DFT results

Q: What does scalar-relativistic ωB97M-V give for an isolated system of one neutral lanthanum atom and one neutral rhenium atom (classical trajectories on the repulsive branch of the lowest potential curve found, at the stated c.m. energy) (remark: not checked against measurements)?
A: The momentum-transfer cross section at 100 eV is 5.39 Å², the momentum-transfer cross section at 300 eV is 3.69 Å², the momentum-transfer cross section at 1000 eV is 2.19 Å² and the momentum-transfer cross section at 3000 eV is 1.24 Å².